a-In–Ga–Zn–O with cation ratio In:Ga:Zn = 1:3:2, Ga atom (with a share of the trapped electrons; neighbours O at 1.85, 1.89 and 1.99 Å; nearest metal Ga at 2.53 Å; 1.61 Å from the defect) at an O vacancy (charge 0; the missing O was bonded to 3 Ga; nearest metals Ga at 1.4 Å, Ga at 1.6 Å, Ga at 3.3 Å, Zn at 3.3 Å and Zn at 3.3 Å) by HSE06 ΔSCF on r²SCAN geometries (remark: not checked against measurements; a learned potential made the glass) => Ga 2p binding energy relative to the average for gallium in the defect-free film -0.40 eV
O vacancy with extra H and F, near the a-SiO2/a-InGaZnO4 interface, 1.3 Å into the a-InGaZnO4 from interface 1 by r²SCAN (remark: one site in one model; shallow levels aren't counted) => only stable charge state within the gap of amorphous InGaZnO4 2 e
H-passivated Si(111) surface with one H per top-layer Si, ordered monolayer of the alkyne C10H18 (Si-H* + R-C≡CH → Si-CH=CHR*, R = octyl), coverage 5.21 molecules nm⁻², 2 per surface cell by BEEF-vdW on rev-vdW-DF2 geometries (remark: not checked against measurements) => monolayer formation energy per molecule from the uncoated substrate and the vapor (negative values favorable) -1.53 eV
a single Ru adatom on Cu(111) with Mo in a quarter of its top layer by r²SCAN+rVV10 (remark: not checked against measurements; the adatom is metastable, as it's lower once it enters or rearranges the surface; it may sink or react before it hops; the added element's arrangement is assumed) => surface exchange barrier 0.648 eV
polar orthorhombic (Pca21) Hf0.5Zr0.5O2 with Eu on 18.8% of the cation sites and compensating vacancies on 4.69% of the O sites, zero stress, single Hf13Zr13Eu6O61 SQS, single domain, axis 1 ∥ long axis, axis 3 ∥ P (fluorite reference) by r²SCAN (remark: not checked against measurements; the polar phase is strongly distorted; a more distorted form of the stress-free polar phase is lower) => elastic modulus C11 310 GPa, elastic modulus C22 361 GPa, elastic modulus C33 356 GPa, elastic modulus C23 130 GPa, elastic modulus C13 105 GPa, elastic modulus C12 129 GPa
TaBr2* + H* → TaBr* + HBr* on Si-terminated TaSi2(10-12) by rev-vdW-DF2 (remark: this method puts whole depositions too far uphill) => reaction energy relative to isolated adsorbed species, without coadsorbate interactions 1.46 eV
dissociation of adsorbed CHCHCHCHCHCHO into adsorbed CHCHCHCHCHCO and H on Rh(111) by rev-vdW-DF2 (remark: this method missed its lab check) => activation barrier relative to the adsorbed reactant 0.41 eV
MgRh6As4 (space group P-6m2), structure optimized with r2SCAN by PBEsol + Boltzmann transport with a constant mean free path (remark: the same calculation in r2SCAN missed its lab check) => low-field Hall coefficient R_0 for H ∥ a at T = 295 K -0.381 ×10⁻¹⁰ m³/C, normal Hall coefficient at 295 K in a weak magnetic field parallel to c (negative for n-type conduction) 8.58 ×10⁻¹⁰ m³/C, directionally averaged low-field Hall coefficient R_0 at T = 295 K 2.61 ×10⁻¹⁰ m³/C
a-SiO2 with a surface OH coverage of 4.1 per nm², reaction O-[C3H9Si]* + HfCpCl3 → O-Hf(C5H5)Cl2* + [C3H9Si]Cl (HfCpCl3 = trichloro(cyclopentadienyl)hafnium) at a full inhibitor layer of (dimethylamino)trimethylsilane (bound by SiMe3(NMe2) + H* → SiC3H9* + C2H7N; 2.8 per nm²), less one molecule per cell,, 1.45 nm² periodic slab model by r²SCAN+rVV10 (remark: not checked against measurements; one patch of a glass that a learned potential made; the slab has a lower form) => E_TS relative to the separated reactants 1.14 eV, activation barrier relative to the adsorbed state 1.89 eV, reaction energy from the separated reactants to the adsorbed products 0.07 eV, reaction energy from the separated reactants to the separated products -0.17 eV
Mg-substituted m-phase ZrO2 (P21/c) with a Mg cation fraction of 6.25% and a compensating O-vacancy fraction of 3.12%, cell and ions relaxed to zero stress, single Zr30Mg2O62 SQS cell by HSE (remark: not checked against measurements) => mean optical dielectric constant 4.38
adsorbed cyclo[CH2CH2CHCHCH] on the Si-terminated Mo3Si(110) surface by RPBE//rev-vdW-DF2 (remark: the same calculation in rev-vdW-DF2 missed its lab check) => E_f (vs. CH4(g), H2(g)) 5.87 eV
tungsten mononitride (space group Pm-3m), Cu-for-W substitution (Cu_{W}) by optB86b-vdW on r²SCAN geometries (remark: not checked against measurements) => dissolution energy of Cu with elemental bulk Cu and W as reference states 3.11 eV